DD-PBE0 on HSE06 geometries predicts that the Y interstitial in Si (charge +1, spin 1, about C3v symmetry, nucleus: Y with 10 Si at 2.56 to 2.87 Å, part of the defect and with the most spin) (remark: the ground state is unsure) has a Voronoi spin population of the atom of 0.294 electrons.
PBEsol on HSE06 geometries predicts that a vacancy of Si next to interstitial H in 4H-SiC in P63mc (4H polytype, charge -2, spin 1/2, on the quasi-cubic site of Si, about C1 symmetry, nucleus: Si with 4 C at 1.83 to 1.90 Å, 1.83 Å from the atom with the most spin, the lower in isotropic coupling's size of 2 such) has a Voronoi spin population of the atom of 0.012 electrons.